Computed values

CdIn2SiAs4 in I-42m was studied in r2SCAN+rVV10 and r2SCAN, where its hole-polaron mass m_pol equals 0.41 m_e.
Within r2SCAN meta-GGA, ZnGeO3 in C2/c is found to have a hole-polaron mass m_pol of 5.8 m_e.
Within r2SCAN meta-GGA, ordered ZnSn0.5Si0.5N2 in I-4 is found to have a hole-polaron mass m_pol of 1.9 m_e.
AgInP2Se6 in P-31c was studied in r2SCAN+rVV10 and r2SCAN, where its hole-polaron mass m_pol equals 2.1 m_e.
Within r2SCAN+rVV10 and r2SCAN, defect chalcopyrite CdAl2Te4 is found to have a hole-polaron mass m_pol of 0.79 m_e.
Within r2SCAN meta-GGA, LuBi3O6 in R-3 is found to have a hole-polaron mass m_pol of 4.3 m_e.
CaGeS2 in Pmc21 was studied in r2SCAN meta-GGA, where its hole-polaron mass m_pol equals 0.71 m_e.
MgSiP2 in Pna21 was studied in r2SCAN meta-GGA, where its hole-polaron mass m_pol equals 0.68 m_e.
Within r2SCAN meta-GGA, LiSrP in P63/mmc is found to have a hole-polaron mass m_pol of 0.67 m_e.
ScSb3S6 in P21/m was studied in r2SCAN+rVV10 and r2SCAN, where its hole-polaron mass m_pol equals 1.5 m_e.
CaBiBS4 in C2/m was studied in r2SCAN+rVV10 and r2SCAN, where its hole-polaron mass m_pol equals 1.6 m_e.
Within r2SCAN+rVV10 and r2SCAN, LaY2ScSe6 in R3 is found to have a hole-polaron mass m_pol of 0.95 m_e.
chalcopyrite-type BeSiP2 was studied in r2SCAN meta-GGA, where its hole-polaron mass m_pol equals 0.44 m_e.
Ca3AlAs3 in Pnma was studied in r2SCAN meta-GGA, where its hole-polaron mass m_pol equals 0.67 m_e.
Within r2SCAN+rVV10 and r2SCAN, AgCd2GaSe4 in I-42m is found to have a hole-polaron mass m_pol of 0.57 m_e.
wurtzite-stannite Cu2ZnGeS4 was studied in r2SCAN meta-GGA, where its hole-polaron mass m_pol equals 0.86 m_e.
CaMgSnO4 in Imma was studied in r2SCAN meta-GGA, where its hole-polaron mass m_pol equals 8.7 m_e.
AgAlTeSe in I212121 was studied in r2SCAN+rVV10 and r2SCAN, where its hole-polaron mass m_pol equals 0.85 m_e.
NaSm3SiS7 in P63 was studied in r2SCAN meta-GGA, where its hole-polaron mass m_pol equals 3.0 m_e.
Within r2SCAN meta-GGA, SrHBr in P4/nmm is found to have a hole-polaron mass m_pol of 2.2 m_e.
Within r2SCAN meta-GGA, trirutile ZnTa2O6 is found to have a hole-polaron mass m_pol of 4.4 m_e.
Within r2SCAN meta-GGA, Li2O2 in P-62m is found to have a hole-polaron mass m_pol of 9.0 m_e.
ordered MgSn0.5Ge0.5P2 in I-4 was studied in r2SCAN meta-GGA, where its hole-polaron mass m_pol equals 0.60 m_e.
Y3BiO7 in Cmcm was studied in r2SCAN meta-GGA, where its hole-polaron mass m_pol equals 5.3 m_e.
Rb2Te in P63/mmc was studied in r2SCAN+rVV10 and r2SCAN, where its hole-polaron mass m_pol equals 1.8 m_e.
ordered Ba0.25Sr0.25Ca0.5Se in P2/m was studied in r2SCAN+rVV10 and r2SCAN, where its hole-polaron mass m_pol equals 0.95 m_e.
Within r2SCAN meta-GGA, YAl3N4 in Cm is found to have a hole-polaron mass m_pol of 7.3 m_e.
Sr3AlSb3 in Cmce was studied in r2SCAN+rVV10 and r2SCAN, where its hole-polaron mass m_pol equals 0.67 m_e.
Within r2SCAN meta-GGA, Ti(CO3)2 in P21/c is found to have a hole-polaron mass m_pol of 6.5 m_e.
Within r2SCAN+rVV10 and r2SCAN, MgCd2ZnTe4 in I-4 is found to have a hole-polaron mass m_pol of 0.74 m_e.
Within r2SCAN+rVV10 and r2SCAN, SrY2Se4 in Pnma is found to have a hole-polaron mass m_pol of 1.3 m_e.
Within r2SCAN meta-GGA, ordered Mg0.5Hg0.5S in Pna21 is found to have a hole-polaron mass m_pol of 2.6 m_e.